According to DFT (LDA), Pb2SnO4 in P1, no. 1 has a formation energy from the elements of -1.36 eV atom⁻¹.
At the DFT-r2SCAN level, Sc2MgGeO6 in R3, no. 146 shows an electron effective mass m* of 0.96 m₀.